When Ta2V11 (#166) is calculated with r2SCAN, the states at the Fermi level per eV per atom of its element (Ta 5d) is 0.35 and the states at the Fermi level per eV per atom of its element (V 3d) is 0.78.
We ran r2SCAN on SrIrGe2 (#63) and found that its states at the Fermi level per eV per atom of its element (Sr 4d) is 0.30, its states at the Fermi level per eV per atom of its element (Ir 5d) is 0.48, its states at the Fermi level per eV per atom of its element (Ge 4s) is 0.046 and its states at the Fermi level per eV per atom of its element (Ge 4p) is 0.31.
When Ti3Ta2Nb3 (Immm) is calculated with r2SCAN, the states at the Fermi level per eV per atom of its element (Ti 3d) is 1.24, the states at the Fermi level per eV per atom of its element (Ta 5d) is 1.06 and the states at the Fermi level per eV per atom of its element (Nb 4d) is 1.22.
When Ti3V (#63) is calculated with r2SCAN, the states at the Fermi level per eV per atom of its element (Ti 3d) is 0.83 and the states at the Fermi level per eV per atom of its element (V 3d) is 0.37.
When Sc8Ge3Se4S (R-3m) is calculated with r2SCAN, the states at the Fermi level per eV per atom of its element (Sc 3d) is 0.42, the states at the Fermi level per eV per atom of its element (Ge 4s) is 0.001, the states at the Fermi level per eV per atom of its element (Ge 4p) is 0.077, the states at the Fermi level per eV per atom of its element (Se 4p) is 0.046 and the states at the Fermi level per eV per atom of its element (S 3p) is 0.035.
We ran r2SCAN on CaCu4Ga (#187) and found that its states at the Fermi level per eV per atom of its element (Ca 3d) is 0.26, its states at the Fermi level per eV per atom of its element (Cu 3d) is 0.10, its states at the Fermi level per eV per atom of its element (Ga 4s) is 0.072 and its states at the Fermi level per eV per atom of its element (Ga 4p) is 0.55.
We ran r2SCAN on ZrTi2Ru (#123) and found that its states at the Fermi level per eV per atom of its element (Zr 4d) is 0.87, its states at the Fermi level per eV per atom of its element (Ti 3d) is 0.96 and its states at the Fermi level per eV per atom of its element (Ru 4d) is 0.23.
We ran r2SCAN on Pt9CuSb2 (P4/mmm) and found that its states at the Fermi level per eV per atom of its element (Pt 5d) is 0.60, its states at the Fermi level per eV per atom of its element (Cu 3d) is 0.14, its states at the Fermi level per eV per atom of its element (Sb 5s) is 0.007 and its states at the Fermi level per eV per atom of its element (Sb 5p) is 0.085.